Computed values

hexagonal YZr3 in P63/mmc
functional: r2SCAN meta-GGA
L* (CIELAB colour): 82
a* coordinate in CIELAB color space: 1
CIE 1976 b* coordinate: 1
metric chroma C*ab: 1

BiTiS2 in P2/c
functional: r2SCAN meta-GGA
width of the photon-energy range with hyperbolic dispersion: 0.00 eV
mean interband ε″ (800–2500 nm): 21

trigonal K3AgAu2Cl9 in P-3m1
functional: r2SCAN+rVV10
⟨q_Bader⟩(K): 0.90 e
⟨q_Bader⟩(Ag): 0.75 e
⟨q_Bader⟩(Au): 0.73 e
⟨q_Bader⟩(Cl): -0.55 e

triclinic Ag2NiTeO6 in P-1
functional: r2SCAN+U
volume: 11.9 Å^3/atom

NbMoSe5 in P21/m
functional: r2SCAN+rVV10
volume: 21.9 Å^3/atom

Yb2NpO6 in P42/mnm, 237Np Mössbauer spectrum
functional: r2SCAN meta-GGA
Np isomer shift relative to NpAl2: -60 mm/s

cubic Rb2NaZnF6 in Fm-3m
functional: r2SCAN meta-GGA
unscreened Drude ħω_p: 0.70 eV
lowest plasmon frequency: 0.61 eV
energy width of the transparent range above the plasmon: 0.24 eV
solar absorptance αs (opaque): 88 %
T_vis of a 10 nm film: 94 %
mean interband ε″ (800–2500 nm): 1.4

Y4BiPSe2 in P2/m
functional: r2SCAN+rVV10
formation energy from the elements: -1.78 eV/atom

rhombohedral BaCaAu4In2 in R-3m
functional: r2SCAN meta-GGA
width of the photon-energy range with hyperbolic dispersion: 0.00 eV
mean interband ε″ (800–2500 nm): 27

AgV2AsO8 in P-3m1
functional: r2SCAN meta-GGA
electric field gradient (EFG) Vzz at arsenic nuclei: 0.33 ×10²¹ V/m²
quadrupole asymmetry parameter for arsenic: 0.00
As quadrupolar coupling constant CQ (absolute value): 2.50 MHz
frequency of the uppermost As NQR line: 1.25 MHz

CdZnMnTe3 in Imm2
functional: r2SCAN+rVV10
energy separation to the next valence band of the same spin: 0.00 eV

tetragonal Bi2MoO6 in I-42m
functional: r2SCAN meta-GGA
number of electrons in occupied 2p states per O atom: 4.9
O 2p-band center vs. VBM (occupied states): -2.34 eV

orthorhombic NbRh6In5 in Cmmm
functional: r2SCAN meta-GGA
volume: 16.4 Å^3/atom

orthorhombic KLaSiO4 in Pnma
functional: r2SCAN meta-GGA
formation energy from the elements: -3.19 eV/atom

tetragonal Al2IrO6 in P42/mnm
functional: HSE06 hybrid DFT
max. abs. magnetic moment per Ir atom (within atomic spheres): 0.38 μ_B
max. abs. magnetic moment per O atom (within atomic spheres): 0.12 μ_B

orthorhombic Ba7Ge3N2 in Cmmm
functional: r2SCAN meta-GGA
⟨q_Bader⟩(Ba): 1.18 e
⟨q_Bader⟩(Ge): -1.52 e
⟨q_Bader⟩(N): -1.85 e

cubic K4BiTa3O12 in Im-3m
functional: r2SCAN meta-GGA
E_above_hull: 20 meV/atom
cohesive energy: 5.68 eV/atom
density ρ: 6.99 g/cm3
energy of formation including the spin-orbit interaction: -2.472 eV/atom

orthorhombic Sc7Au2Te2 in Imm2
functional: r2SCAN meta-GGA
DOS at the Fermi level: 0.79 per eV per atom

tetragonal U2O2IBr in P4mm
functional: r2SCAN+rVV10
⟨q_Bader⟩(U): 2.07 e
⟨q_Bader⟩(O): -1.36 e
⟨q_Bader⟩(I): -0.68 e
⟨q_Bader⟩(Br): -0.75 e

monoclinic Cs3RbCd2Sn2 in Pm
functional: r2SCAN shifted to the HSE06 gap
index of refraction at 32° to the a-axis for a wavelength of 589 nm: 2.83
refractive index along the b axis at 589 nm: 3.81
principal refractive index at 589 nm (axis inclined 49° to c): 4.34

triclinic C14H17N3O5 in P-1
functional: r2SCAN+rVV10 shifted to the HSE06 gap
refractive index in the long-wavelength limit: 1.74
high-frequency relative permittivity: 3.03
RI at 589 nm: 1.78
static electronic birefringence: 0.374
birefringence value (Δn) at λ = 589 nm: 0.413
constringence: 22

monoclinic Ag2SnF8 in C2/m
functional: r2SCAN meta-GGA
volume: 14.0 Å^3/atom

tetragonal YNi4Sb2 in P42/mnm
functional: r2SCAN meta-GGA
reflectance at a wavelength of 450 nm: 42 %
reflectance at a wavelength of 550 nm: 49 %
reflectance at a wavelength of 633 nm: 51 %
reflectance at a wavelength of 650 nm: 52 %

monoclinic Ag2ZnCoF6 in P21/c
functional: HSE06 hybrid DFT
calculated smallest valence-to-conduction band separation at the same k-point: 2.99 eV